Simulation summary

In3B5N8 in #5 / PET-OMat-S (machine-learned potential) / lowest optical phonon frequency at Γ (imaginary shown as negative): -50.17 cm^-1
AlGaSbAs in #8 / PET-OMat-S (machine-learned potential) / lowest optical phonon frequency at Γ (imaginary shown as negative): 50.42 cm^-1
Ag3In in #164, under biaxial strain of +2.4% in the (0001) plane, other dimensions fixed / PBEsol / lowest optical phonon frequency at Γ (imaginary shown as negative): 46.25 cm^-1
Si in #206, (001) in-plane biaxial strain of -1.5% / EDIP (force field) / lowest optical phonon frequency at Γ (imaginary shown as negative): 66.38 cm^-1
TlBiS2 in #166 / PET-OMat-S (machine-learned potential) / lowest optical phonon frequency at Γ (imaginary shown as negative): 37.24 cm^-1
LaAl2Ge2 in P-3m1, +1.5% biaxial strain in the (0001) plane, other dimensions held / PET-MAD-S 1.6 (machine-learned potential) / lowest optical phonon frequency at Γ (imaginary shown as negative): 91.66 cm^-1
Ga6P4SbAs in #8 / MACE-MPA-0+D3(BJ) (machine-learned potential) / lowest optical phonon frequency at Γ (imaginary shown as negative): 67.83 cm^-1
1T-TaS2 in P-3m1, -1% uniaxial strain along [1-100] / PBE+D3(BJ) / lowest optical phonon frequency at Γ (imaginary shown as negative): 228.8 cm^-1